monoclinic Ta$_2$TiPbSe$_8$ [Cm] / DFT-PBE / ΔE$_f$: -0.6 eV/atom
trigonal TiZrMoN$_3$ [P3m1] / DFT-PBEsol / ΔE$_f$: -1.4 eV/atom
trigonal SnW$_3$S$_3$Se$_5$ [P3m1] / rSCAN (remark: doubtful: it includes the strain energy of another functional's geometry) / ΔE$_f$: -0.5 eV/atom
triclinic GaSc$_2$YN$_4$ [P1] / DFT-PBEsol / ΔE$_f$: -1.5 eV/atom
cubic Pb$_3$Ga [Fm$\bar{3}$m] / PET-OMat-S (machine-learned potential) / ΔE$_f$: 0.1 eV/atom
monoclinic Pd$_3$PtGeSi$_3$ [Pm] / DFT-PBE (remark: doubtful: it includes the strain energy of another functional's geometry) / ΔE$_f$: -0.5 eV/atom
Cu<sub>2</sub>RhCoAl<sub>4</sub> [P4/mmm] / DFT-PBE / ΔE$_f$: -0.5 eV/atom
tetragonal PbHfSr$_2$O$_6$ [I4/m] / DFT (LDA) / ΔE$_f$: -2.9 eV/atom